Compound	System	Method	Remark	Shortest bond length Rh-Rh [Å]	Longest bond length Rh-Rh [Å]	Bond length Rh-O (to the adsorbate) [Å]
clean Rh(111) surface	surface Rh atom (bonded to 9 Rh, and to O of the adsorbate; 0.1 Å above the adsorbate-free surface's top heavy atom) beside intact adsorbed H2O2, adsorbed at a surface density of 1.01 × 10¹⁴ per cm²	r²SCAN+rVV10	at best metastable, as a reacted form is lower	2.68	2.70	2.19